First-principles data

At the LDA level, the (010) facet of strontium silver bismuth selenide (SrAgBiSe3) (P21/m) (4.2 Å thick) shows a CBM depth below vacuum of 3.7 eV. According to r²SCAN, Al substituting for Sn in Ag2CuSnS4 (I-4) (1 in 4) has a DOS near EF (about ±0.4 eV) of 0.588 states/eV per atom. At the PET-OMAD-S (machine-learned potential) level, Ca6HfSe6S2 (I4/mmm) shows a GH of 32.99 GPa, a Young's modulus E in the Hill approximation of 79.78 GPa, a largest normal-mode wavenumber at the simulation cell's Brillouin-zone center of 272.1 cm⁻¹, a Ca6HfS8–Ca6HfSe8 mixing energy (Fm-3m endmembers as reference) of 7.141 meV atom⁻¹, a ν (Hill average) of 0.209 and a polycrystalline longitudinal elastic wave velocity vl of 4.655 km s⁻¹. According to HSE06+D3(BJ), a 2D form of VSn3S3Se5 (Pm) (2-layer) (remark: doubtful: the cells may be in different spin or electronic states, so their differences needn't come from the stated change) has a largest single-site spin moment (m_max) of 1.209 μ_B. At the MACE-MPA-0+D3(BJ) (machine-learned potential) level, Se-site Br (site 3 of 5) in Hf2Sn2S3Se5 (P3m1) (1/15 substitution) shows an energy of substitution of -0.5 eV. At the MACE-MPA-0 (machine-learned potential) level, intermetallic Ca3Cu7Mg2 (R-3m) shows a second-order elastic constant C44 of 17.12 GPa, a largest normal-mode wavenumber at the simulation cell's Brillouin-zone center of 252.7 cm⁻¹, a ν (Hill average) of 0.325, a polycrystalline longitudinal elastic wave velocity vl of 4.267 km s⁻¹, a transverse sound velocity vt of the polycrystalline aggregate of 2.174 km s⁻¹ and a Debye temperature derived from elastic moduli of 276.1 K. According to HSE06, intermetallic Mg7CdRh4 (C2) (pair arrangement: intermediate) has a DOS near EF (about ±0.4 eV) of 0.277 states/eV per atom. According to HSE06, a neutral missing vanadium atom in intermetallic V2MoAu (P4/mmm) (supercell size: 32 atoms) has a DOS near EF (about ±0.4 eV) of 0.807 states/eV per atom. At the r2SCAN+D3(BJ) level, a 2D form of V2Pt3S3Se7 (Cm) (layer count 1) shows a net spin moment of 0.1 μ_B/atom. At the PET-OMat-S (machine-learned potential) level, intermetallic Ti3AlGa (Cm) shows a Ti3Al2–Ti3Ga2 mixing energy (R-3m endmembers as reference) of -1.663 meV atom⁻¹. At the r2SCAN-L level, intermetallic Y2PdAuAl4 (Amm2) (remark: doubtful: it includes the strain energy of another functional's geometry) shows an enthalpy of formation of -0.7 eV atom⁻¹. At the r²SCAN level, silver lanthanum gallium oxide (Ag3LaGa2O6) (C2/m) shows an enthalpy of formation of -1.6 eV atom⁻¹. At the HSE06 level, SnGeSi4 (I-4m2) shows a computed Eg^dir of 0.811 eV and a directional harmonic mean hole mass ⟨1/mh*⟩⁻¹ of 0.180 m0. According to r²SCAN, L21 GdCu2In has a net spin moment of 1.8 μ_B/atom. According to HSE06, Mn12Co12WGe11 (P-62m) has a DOS near EF (about ±0.4 eV) of 0.297 states/eV per atom, a degree of spin polarisation around EF of -20.22 % and a largest single-site spin moment (m_max) of 3.775 μ_B. At the MACE-MPA-0 (machine-learned potential) level, the (10-10) facet of hafnium palladium phosphide (Hf2PdP2) (P63/mmc) (13.5 Å thick) shows a surface formation energy of 1.7 J m-2. According to GGA-PBEsol, Ir-site Pt (site 2 of 2) in intermetallic WFeIr6 (P4/mmm) (1/24 substitution) has a cell length a of 5.404 Å, a cell parameter along the c axis of 3.825 Å, a doped-site bond distance d_avg, averaged over the 12 nearest neighbours of 2.717 Å and a relative change in mean atomic volume of 0.210 %. According to r2SCAN+D3(BJ)-ATM, Cl substituting for Br in YHBrI (P63mc) (1 in 8) has a computed maximum gap around the Fermi energy of 3.550 eV and a computed E_LUMO − E_HOMO of 3.550 eV. According to WC, the (110) surface of NbV4Fe5 (P4/mmm) (4.0 Å film) (remark: doubtful) has an E_vac − EF of 4.1 eV. At the SevenNet-l3i5 (machine-learned potential) level, PtSbAs (P21/c) shows an enthalpy of formation of -0.5 eV atom⁻¹. According to GGA-PBEsol, the (101) facet of barium ruthenium phosphide (BaRuP) (P4/nmm) (11.2 Å thick) has an E_vac − EF of 3.2 eV. At the PBEsol+DMFT level, Ge-site Cu in GeS2 (I-42d) (1/10 substitution) shows a maximum long-time d-shell magnetic moment in the paramagnetic phase of 0.013 μ_B and a largest instantaneous d-shell magnetic moment of 0.394 μ_B. According to GGA-PBEsol, neutral interstitial La in intermetallic La4Pt3Au (Pmm2) (vs. pure elements, 32 atoms/cell) (remark: doubtful) has a formation energy E_f of 2.3 eV. According to HSE06, intermetallic La4RuIr (Cmmm) (remark: doubtful: it includes the strain energy of another functional's geometry) has an enthalpy of formation of -0.5 eV atom⁻¹. According to rVV10, a 2D form of CoC4N2H4Cl2 (Cmmm) (layer count 1) has a largest single-site spin moment (m_max) of 0.880 μ_B. According to HSE06, the (11-20) facet of hafnium titanium vanadium nitride (HfTiV2N4) (R3m) (6.0 Å thick) has a DOS near EF (about ±0.2 eV) of 0.326 states/eV per atom. According to r²SCAN, the (10-10) surface of Hf3IrAl3Si2 (P-62m) (5.7 Å film) has an E_vac − EF of 3.6 eV. According to GGA-PBEsol, the (110) surface of La2YNi (P4mm) (9.8 Å film) has a surface formation energy of 0.8 J m-2. According to r2SCAN+SOC, vanadium-site Re in intermetallic VCo3 (Pm-3m) (1/8 substitution) has an energy of substitution of 0.9 eV. According to r²SCAN, Zn-site Ga in intermetallic MgZnSn (Cmc21) (1/8 substitution) has an energy of substitution of 0.3 eV. At the r²SCAN level, a neutral missing P atom (site 5 of 5) in In2Al4P5As (P3m1) (vs. pure elements, 48 atoms/cell) (remark: doubtful) shows a formation energy E_f of 2.8 eV. According to r2SCAN+SOC, a neutral Ta vacancy (site 3 of 3) in Ta7Nb9 (Pm-3m) (32-atom cell) has a DOS near EF (about ±0.4 eV) of 1.170 states/eV per atom.